First-principles data

gallium phosphide GaP, 2D slab | r2SCAN | theoretical band gap 1.8 eV
hexagonal Na3Sb (P63/mmc), +3% uniaxial strain along [1-100] | HSE06@PBE | theoretical band gap 1.0 eV [experiment: Na3Sb (hexagonal, P63/mmc): band gap = 1.1 eV (n-type photocathode)]
NaSr2SiBr (P4mm) | PBEsol | theoretical band gap 0.0 eV
monoclinic GeSi2O6 (C2, no. 5), +1% [001] uniaxial strain | PBE | theoretical band gap 4.5 eV